DFT results

BiSbS2F2 (space group Pmn21, orthorhombic) / SevenNet-l3i5+D3(BJ) (machine-learned potential) (remark: without LO-TO splitting) / highest zone-center phonon 342 cm-1
ZrTi2Sr3O9 (space group P-3m1, trigonal), biaxially strained by -2.4% in the (0001) plane / PBEsol (remark: without LO-TO splitting) / highest zone-center phonon 884 cm-1